{"compound": "clean Ir(111) surface", "system": "surface Ir atom (bonded to 9 Ir, and to C of the adsorbate; 0.1 Å above the adsorbate-free surface's top heavy atom) beside reacted ZnEt2 (split into C2H5Zn (on Ir) and C2H5 (on Ir)), surface coverage 0.98 nm⁻²", "method": "r²SCAN+rVV10", "remark": "other products may be lower", "minimum Ir–Ir bond length [angstrom]": 2.71, "longest Ir–Ir bond length [angstrom]": 2.78, "Ir–C bond length to the adsorbate [angstrom]": 2.13}